Crystal	Symmetry	Case	Theory	Remark	Result
NaNCO	Cmcm	-	evGW0@r²SCAN	-	calculated VBM–CBM gap 8.64 eV
titanium cobalt iridium phosphide (Ti4Co3IrP4)	P-43m	lattice parameters set to Ti4Co3IrAs4 values	DFT (PBEsol)	doubtful: two programs disagree under PBEsol	k (589 nm) 1.722
K2PbCl4	C2/m	-1.6% biaxial strain in the (001) plane	HSE06 hybrid DFT	-	calculated VBM–CBM gap 4.51 eV
mercury tin sulfide (HgSnS)	Cmcm	at 0.5 GPa	HSE06 hybrid DFT	-	density of states N(E) averaged over approximately EF ± 0.2 eV 0.077 states/eV per atom